Computed values

At the PBE0-D3(BJ)//ωB97X-D3(BJ) level, the gas-phase dissociative ionization e⁻ + GeH2(PMe3) → GeH2⁺ (as loosely held pieces) + PMe3 + 2 e⁻ (remark: not checked against measurements) shows a thermochemical threshold energy at 0 K of 10.43 eV.
According to B2GP-PLYP-D3(BJ)//ωB97X-D3(BJ), the gas-phase DEA channel Ag(O$_2$CH) + e⁻ → Ag⁻ + O$_2$CH (remark: not checked against measurements) has a thermochemical threshold energy at 0 K of 2.05 eV.
According to ωB97M-V//ωB97X-D3(BJ), the gas-phase dissociative ionization e⁻ + IrF(CO)3 → Ir(CO)3⁺ + F + 2 e⁻ (remark: not checked against measurements) has a thermochemical threshold energy at 0 K of 12.26 eV.
According to B2GP-PLYP-D3(BJ)//ωB97X-D3(BJ), the gas-phase dipolar dissociation e⁻ + Sn(OH) → Sn⁺ + OH⁻ + e⁻ (remark: not checked against measurements) has a thermochemical threshold energy at 0 K of 9.05 eV.